Calculated properties

Calculations on the (100) surface of Ba2HgSbBi (Cmc21) (4.9 Å film) with HISS yield an electron affinity (EA) of 1.52 eV.
With TASK, we obtain for a two-dimensional (2D) nanosheet of Se1 Te2 (#160) (1 layer thick) (remark: doubtful) an electron affinity (EA) of 4.57 eV.
Calculations on a sheet of RuSe2 (C2/m) (1 layer) with DFT-LDA yield an electron affinity (EA) of 4.58 eV.
Calculations on a neutral vacant H site in a sheet of Br1 H3 O1 (35-atom simulation cell) with MS-B86bl (remark: doubtful) yield an electron affinity (EA) of 6.10 eV.
Calculations on a (110) slab of Hg2 S1 Te1 (#122) (8.8 Å thick) with HSE06 hybrid DFT yield an electron affinity (EA) of 4.22 eV.
With N12, we obtain for a (110) slab of Cd1 O1 (#223) (8.8 Å thick) an electron affinity (EA) of 4.42 eV.
Calculations on a (001) slab of I5 K1 Rb4 (#139) (18.1 Å thick) with N12 yield an electron affinity (EA) of 1.52 eV.
With WC, we obtain for a (100) slab of Al4 Ga1 P1 Sb4 (#44) (6.4 Å thick) an electron affinity (EA) of 4.78 eV.